Task: estimate the r²SCAN+rVV10 result for dicarbonyl(methylcyclopentadienyl)(nitrosyl)molybdenum adsorbed on bare Mo(110) (1.12 nm² cell) (remark: a bond of the adsorbed molecule is much longer than in the gas).
Answer: shortest Mo_mol···Mo_surf contact 2.80 angstrom